First-principles data

[r2SCAN meta-GGA] indium solute at the Σ11[11̄0](113) symmetrical tilt grain boundary in face-centered cubic copper, solute replacing Cu at 2.2 Å from the GB plane, coverage of 1 atom per 0.85 nm² (remark: this method missed its lab check): E_seg relative to a substitutional site in bulk Cu (negative if bound) = -0.10 eV